We ran r²SCAN+U on CrIn2MgF6 in #139 and found that its effective DOS N_v (T = 300 K) is 7.4e+20 per cm³, its energy separation to the next valence band of the same spin is 0.98 eV and its ΔE to VB top of opposite spin is 1.51 eV. When CrSnIrO6 in P42nm is calculated with r²SCAN+U, the effective DOS N_v (T = 300 K) is 3e+20 per cm³, the energy separation to the next valence band of the same spin is 0.00 eV and the ΔE to VB top of opposite spin is 0.03 eV. When TiCaF5 in #14 is calculated with r²SCAN+U, the effective DOS N_v (T = 300 K) is 1.4e+21 per cm³ and the energy separation to the next valence band of the same spin is 0.00 eV. We ran r²SCAN+U on LiNiF4 in P21/c and found that its effective DOS N_v (T = 300 K) is 7e+19 per cm³, its energy separation to the next valence band of the same spin is 0.52 eV and its ΔE to VB top of opposite spin is 0.48 eV.